monoclinic hafnia (P21/c), Lu at the Hf position (LuHf), charge +1, spin 1, about C1 symmetry, nucleus: O with 3 Hf at 2.05 to 2.17 Å, 3.86 Å from the atom with the most spin by DD-PBE0 on HSE06 geometries (remark: a lower, rearranged state exists) → isotropic hyperfine interaction with the oxygen-17 nucleus -8.97 MHz, A_dip(¹⁷O) (A∥ = A_iso + 2A_dip) -11.4 MHz, ¹⁷O CQ -2.30 MHz, net unpaired spin inside the atomic Voronoi polyhedron 0.136 electrons
θ-Al2O3 (C2/m), Si on Al's site next to Si on Al's site, charge +1, spin 1/2, on the Al site with 4 O at a mean 1.77 Å and the Al site with 4 O at a mean 1.77 Å, about Cs symmetry, nucleus: O with 1 Si at 1.67 Å and 2 Al at 1.92 Å, 1.67 Å from the atom with the most spin, mean of 2 alike by PBEsol on HSE06 geometries (remark: this charge is never the stable one) → isotropic hyperfine interaction with the oxygen-17 nucleus -73.5 MHz, A_dip(¹⁷O) (A∥ = A_iso + 2A_dip) -6.91 MHz, net unpaired spin inside the atomic Voronoi polyhedron 0.057 electrons
monoclinic zirconium dioxide, Nb–F defect pair (Nb_Zr–F_i), charge -1, spin 1/2, about C1 symmetry, nucleus: O with 3 Zr at 2.16 to 2.26 Å and 1 Nb at 2.19 Å, 2.19 Å from the atom with the most spin by DFT-HSE06 → isotropic hyperfine interaction with the oxygen-17 nucleus 0.68 MHz, A_dip(¹⁷O) (A∥ = A_iso + 2A_dip) -3.66 MHz, ¹⁷O CQ -0.90 MHz, EFG asymmetry parameter η 0.75, net unpaired spin inside the atomic Voronoi polyhedron 0.035 electrons, net p-electron spin within the atom's projector augmented-wave sphere 0.008 electrons